Computed values

compound; case; functional; remark; quadrupole coupling C_Q of ¹⁷O [MHz]; field-gradient asymmetry η
a-InGaZnO4 (low density, 4.75 g/cc); "O atom (bonded to 1 In and 2 Ga; 2.99 Å from the defect) at an O vacancy holding one H (charge -1; as H on metal; the missing O was bonded to 1 In, 1 Ga and 1 Zn; nearest metals In at 2.0 Å, Zn at 2.0 Å, Ga at 2.0 Å, Ga at 3.0 Å and Zn at 3.7 Å)"; r2SCAN; "such values missed their lab check; a learned potential made the glass; it may ionize in a larger cell; metals trap two of the electrons, and in HSE06 such forms are almost never as stable as charge +1"; 5.03; 0.74